compound & space group & method & mixing enthalpy with respect to C2221 In$_{3}$P$_{2}$As and C2221 In$_{3}$P$_{2}$Sb [meV atom⁻¹] \\
\hline
In$_{6}$P$_{4}$SbAs & #5 & PBE+D3(BJ) & 4.245 \\